Calculated properties

LiO [P42/mnm], -2% biaxial strain in the (001) plane / PBEsol / minimum optical phonon frequency ω_min at the Γ point (imaginary modes negative): 86.60 cm⁻¹
half-Heusler TaPtGa / PET-OMAD-S (machine-learned potential) / ΔE_f: -0.6 eV atom⁻¹
ordered InP0.5Sb0.5 [No. 26] / PBEsol / K_0: 53 GPa
Cu1 Hf2 Nb1 Ru2 [No. 99] / HSE06 / calculated electronic band gap: 0.0 eV
Pb6 S1 Se1 Te4 [No. 12] / PBEsol / ΔE_f: -0.4 eV atom⁻¹
Ru6 Si4 Zr1 [No. 187] / MACE-MPA-0 (machine-learned potential) / C44: 113.4 GPa / Poisson's ratio ν_H in the Hill approximation: 0.321 / polycrystalline longitudinal sound velocity: 6.436 km/s / polycrystalline shear wave velocity: 3.305 km/s / Debye temperature (elastic): 453.7 K
Ga1 Mo1 Ta1 [No. 107] / vdW-DF3-opt2 / ΔE_f: -0.2 eV atom⁻¹
Bi2 O6 Se1 [No. 68] / PBEsol (remark: doubtful) / hole effective mass (harmonic mean over directions): 1.569 m_0